Computed values

RhAl [Pm-3m], free-standing 0.96 nm diameter [111] nanowire, 28 atoms per repeat, as Al14Rh14, 300 K, current along the wire / PBEsol + non-self-consistent spin-orbit coupling on rescaled r²SCAN geometries (remark: not checked against measurements) / conductance in the ballistic limit: 5.02 G₀ / area-specific ballistic conductance G_bal/A: 0.544 ×10¹⁵ S/m² / area-normalized ballistic conductance relative to bulk: 1.27 / relative conductivity σ/σ_bulk (constant-τ approximation, same τ for both): 0.338
platinum silicide [Pnma, orthorhombic], unsupported nanowire of diameter 0.45 nm with its axis along [100], made, 6 atoms per unit cell, composition Pt3Si3, T = 300 K, transport along the wire axis / DFT-r2SCAN (remark: not checked against measurements; partly reconstructed from the ideal cut; gapped, so only thermal carriers conduct and the value is very unsure) / conductance in the ballistic limit: 0.0002 G₀ / area-specific ballistic conductance G_bal/A: 0.0001 ×10¹⁵ S/m² / area-normalized ballistic conductance relative to bulk: 0.0003 / relative conductivity σ/σ_bulk (constant-τ approximation, same τ for both): 0.000